Simulation summary

Bi3GaTe6 in R-3m; r2SCAN+rVV10; volume 33 Å³ per atom
MgPdBi2 in P3m1; r2SCAN+rVV10; volume 26 Å³ per atom
W₆Co₅Al₂ in C2/m, no. 12; DFT (r2SCAN); volume 13 Å³ per atom
Cu₃Ga₅P₂Se₆ in I4̄3m, no. 217; r2SCAN+rVV10; density 5.28 g/cm³; energy above competing phases 5 meV/atom; cohesive energy 3.72 eV/atom
Lu2FeCoC2 in P-4m2, j: 0.6, double counting: fixed, bands: r2scan, kelvin: 600; r2SCAN+DMFT at 600 K with J = 0.6 eV and a fixed double counting; magnetic ions' share of the states at the poorer edge of the gap by DMFT, taken as 0 if there is no gap or a wide band sets it 0.00 %
Mg2(BO3)(OH) in Pna21, (100) surface; r2SCAN+rVV10; surface energy 1.2 J/m²
Mg₂CoPd in Fm3̄m, no. 225; DFT (r2SCAN); shear modulus 47 GPa; Young's modulus 120 GPa
Ni3InIO8 in P-1; r2SCAN+U; calculated least direct gap 0.59 eV
Cd₇CoCr₂₂S₄₀ in Cm, no. 8; DFT (r2SCAN); energy of formation -1.0 eV per atom
PtTh2H3O2 in Immm; r2SCAN+rVV10; net moment 0.0 μB per atom
cubic boron phosphide; diffusion Monte Carlo on cohesion (with LDA's fixed nodes, against r2SCAN); correction by diffusion Monte Carlo to the cohesive energy -0.06 eV per atom
Ni₃CuAl₄ in P4/mmm, no. 123; DFT (r2SCAN); bulk modulus 166 GPa